DFT results

Formula	System	Method	Vibrational frequency of O in the fixed host (lowest of three modes) [cm⁻¹]	Vibrational frequency of O in the fixed host (middle of three modes) [cm⁻¹]	Vibrational frequency of O in the fixed host (highest of three modes) [cm⁻¹]
interstitial O in the Ta(110) subsurface	O: 1.6 at./nm², strongest-binding site ≤ 2.15 Å deep	rev-vdW-DF2	309	341	621